GLLB-SC predicts that In3GaP4 (space group P-43m) (-1% biaxial strain in the (001) plane) has a hole mass (harmonic mean over directions) of 0.213 m_e.
DFT (PBEsol) gives gamma′-NiFe3N (at 6 gigapascals) a spin polarisation near the Fermi level of -44.50 % and a largest spin moment on one atom of 1.805 μB.
SevenNet-l3i5 (machine-learned potential) gives HfAl2BaO6 (space group P4/mmm, no. 123) a bulk modulus of 186 GPa.
DFT (PBE) predicts that InAlAsBi (space group Pm, no. 6) has a lowest optical phonon at the zone centre (negative if imaginary) of 29.51 cm⁻¹.
DFT (PBE) gives ScYTi2O6 (space group P3m1, no. 156) (at 6 gigapascals) a lattice constant a of 3.399 Å, a lattice constant c of 10.97 Å, a density of 4.927 g/cm³, a mean distance to the nearest neighbour of 2.097 Å, a shortest distance from Ti to its first shell of neighbours of 1.996 Å and a longest distance from Ti to its first shell of neighbours of 2.055 Å.
LAK gives PbCdCs2Br6 (space group Fm-3m, no. 225) (under biaxial strain of -2% in the (001) plane) an electron effective mass of 0.29 electron masses.
DFT (PBE) predicts that Cd3SSe2 (space group P3m1, no. 156) has a formation energy of -0.6 eV per atom.
DFT (PBE) predicts that BaC8 (space group Fddd) has a formation energy of -0.2 eV per atom.